First-principles data

crystal, space group, system, functional, remark, result
Sc2Ni2Ge, #71, -, AM05, -, density of states within about 0.2 eV of the Fermi level 0.788 states/eV per atom
Zn2SnPbSb4, #82, at a pressure of 3 GPa, LDA, -, density of states within about 0.2 eV of the Fermi level 0.067 states/eV per atom
Nb3Mo3Al2, #25, -, HSE06, -, density of states within about 0.2 eV of the Fermi level 0.735 states/eV per atom
BaReN3, #63, -, MS-PBEl, -, density of states within about 0.2 eV of the Fermi level 0.332 states/eV per atom
CaIrGaZn, #160, -, r2SCAN+rVV10, -, density of states within about 0.2 eV of the Fermi level 0.511 states/eV per atom; mean Fermi velocity 5.004 10⁵ m/s
NiGa, #63, same cell size and shape as NbGa, PBEsol, -, density of states within about 0.2 eV of the Fermi level 0.770 states/eV per atom; mean Fermi velocity 4.690 10⁵ m/s
Zr3IrRhNiAl3, P-6, -, LDA, -, density of states within about 0.2 eV of the Fermi level 0.487 states/eV per atom
Sc4Ga2CN, P-3m1, -, HSE06, -, density of states within about 0.2 eV of the Fermi level 0.302 states/eV per atom
Ir, R-3m, -, LDA, -, density of states within about 0.2 eV of the Fermi level 1.044 states/eV per atom; mean Fermi velocity 5.484 10⁵ m/s
YScAu2Ge2, #156, "+1.6% equibiaxial strain in (0001), other strain components zero", PBEsol, "doubtful: the average over energy may be far from the value at the Fermi level itself, and can even change the other way", density of states within about 0.2 eV of the Fermi level 0.263 states/eV per atom
ZrTe, #187, -, LDA, -, density of states within about 0.2 eV of the Fermi level 0.140 states/eV per atom
ZrNi2Cd3, #191, -, HSE03, -, density of states within about 0.2 eV of the Fermi level 0.614 states/eV per atom